Simulation summary

Compound & Symmetry & Theory & Modulus of rigidity (G) [GPa] & Young's modulus [GPa] & Poisson ratio & ρ [g/cm³] & Inverse volume compressibility [GPa] & Elastic anisotropy (universal index) \\
\hline
AgNi(O2)2 & P-1 & r²SCAN+U & 46.4 & 124 & 0.34 & 5.94 & 126 & 0.65 \\
BaBiNbO₆ & P3̄1c, trigonal & r²SCAN & 31.2 & 82.9 & 0.33 & 5.94 & 71.3 & 1.7 \\